{"formula": "vertical MoO₃/PbI₂ heterostructure of monolayers", "xc": "HSE06 with r²SCAN's spin-orbit shift", "remark": "unreliable, as it has next to no gap", "theoretical lower sheet's gap [eV]": 2.54, "theoretical upper sheet's gap [eV]": 3.04}
{"formula": "film of hexagonal MgTe (10-10) on tetragonal Tb₂O₂Te (101)", "xc": "r²SCAN+rVV10", "work of separation [J/m²]": 0.833, "shortest distance across [Å]": 1.97, "interface dipole [eV]": 2.78}
{"formula": "cubic Si (111) on an orthorhombic Ca₂Si (100) substrate", "xc": "r²SCAN+rVV10 with HSE06 band edges", "valence offset (film less substrate) [eV]": -0.290, "conduction offset (film less substrate) [eV]": 0.150}
{"formula": "film of hexagonal CuS (0001) on cubic CoSi (100)", "xc": "r²SCAN+rVV10", "shortest distance across [Å]": 2.29}